reaction Al(N(CH3)2)(acac)* → Al(acac)* + N(CH3)2* on Al/Cu-terminated η2-CuAl(001) (axes b < c < a), acac: acetylacetonate / RPBE//rev-vdW-DF2 (remark: the saddle has no imaginary mode on a rigid slab) / activation barrier from the adsorbed reactant: 1.06 eV
gaseous La(allyl)3, name: tris(allyl)lanthanum / B2GP-PLYP-D3(BJ)//ωB97X-D3(BJ) (remark: not checked against measurements) / vertical ionization energy: 7.36 eV / adiabatic ionization energy: 6.83 eV / adiabatic electron affinity: 0.38 eV / anion vertical detachment energy: 0.46 eV
bilayer of GaSe-type GaInS2 (S-In-Ga-S from the bottom) on GaSe-type GaInS2 (S-Ga-In-S from the bottom) in AbbA BaaB stacking, sites lettered from the bottom, anions in capitals / optB86b-vdW (remark: not checked against measurements) / interlayer spacing between the facing atomic planes: 3.032 Å / interlayer shear mode of rigid layers: 14.3 cm-1 / interlayer breathing mode of rigid layers: 29.1 cm-1
ordered Hf0.5Zr0.5O2 (space group P21), interstitial Li, an ordered alloy / r2SCAN with HSE06 band edges (remark: the carriers may be the host's own; a lower state may be missing; a further charge may be stable) / highest stable charge: 1 e / lowest stable charge: 0.00 e
clean Al(100) surface after uptake of 0.8 I atoms/nm², removal of one surface atom as AlI(g), 1.27 nm² cell / rev-vdW-DF2//r2SCAN+rVV10 (remark: not checked against measurements; an upper bound) / removal energy (at the easiest site found, with any ligands taken from the surface): 2.17 eV
substitutional Ge at the Si site 3.4 Å below the Si/Ti-terminated TiSi(210) surface, axes b < c < a / rev-vdW-DF2 (remark: this method missed its lab check on pure metals) / substitution energy (Ge taken from solid Ge, Si returned to solid Si): 0.40 eV / segregation energy (from the like site 5.0 Å deep, negative if this site is favored): 0.03 eV
Ge dangling bond with three O back-bonds plus an added F atom near the interface between GeO2 and Ge(111), 5.9 Å into the amorphous GeO2 from interface 2 / HISS (remark: one site in one model; its depth differs with its charge; the site was built around H, so may be tight; a lower structure may be missing; not checked against measurements) / binding energy (positive if bound) relative to a free F atom (Fermi level at the VBM of Ge): 4.92 eV / binding energy (positive if bound) relative to a free F atom (Fermi level at mid-gap of Ge): 5.39 eV
Al on the Ti sublattice at the (131) twin in C54 TiSi2, 1.37 solute atoms per nm², with a the shortest axis and c the longest / r2SCAN (remark: not checked against measurements) / segregation energy from the same sort of site in bulk TiSi2 (negative if bound) (most stable site): -0.56 eV
Zn diffusion in fcc Cu along the Σ3 (111) symmetric tilt grain boundary with tilt axis [1-10] / PBEsol (remark: the same calculation in r2SCAN missed its lab check) / activation energy including any defect formation (along [1-10]): 1.99 eV / activation energy including any defect formation (along [11-2]): 1.99 eV / activation energy in the easiest direction minus the bulk's: -0.02 eV / activation energy in the easiest direction minus the bulk's, plus the segregation energy: -0.03 eV
reaction Ti(N(CH3)2)2Cl2* → Ti(N(CH3)2)2Cl* + Cl* on Al-terminated Al3Ti(110) precovered with 17.1 H per nm², 1.4 nm² cell / harmonic transition-state theory on rev-vdW-DF2 (remark: this method missed its lab check on clean surfaces' barriers; the layer rearranges into a higher form than its reference, and a lower one may exist; the barrier may be far too high, as the path may not begin at the reactant's lowest pose; the search may have missed a lower arrangement of the layer; may be too fast, as any rise to the separated fragments isn't counted) / log10 of the forward rate constant in s⁻¹ (200 °C): 8.2 / log10 of the forward rate constant in s⁻¹ (300 °C): 9.3 / log10 of the forward rate constant in s⁻¹ (400 °C): 10.0
m-O2Zr, O self-interstitial, net spin 0 μB at charge +2 and 1 μB at charge +1 / HISS (remark: a lower electronic state was found; one charge is never the lowest (negative U); such values missed their lab check) / vertical emission energy if radiative (electron capture at charge +2): 0.20 eV
silanol-terminated SiO2 (α-cristobalite, (101) face) with 4.9 single ≡Si–OH sites per nm², N atom (in C8H23N4Ta; bonded to 2 C and Ta; accepting an H bond from O; one of 3 alike) of the adsorbed product of the step O-Ta(NMe2)4* + H → O-Ta(NMe2)3(NMeCH2)* + H2 (earlier: Ta(NMe2)5 binds at O-H and loses NMe2 as HNMe2), coverage 0.61 per nm² / r2SCAN ΔSCF on r2SCAN+rVV10 geometries (remark: its lab check passed, but had no case like this; the product may have lower forms) / core-level N 1s binding energy (from the vacuum level of the adsorbate-free surface, calibrated to one measured line): 403.52 eV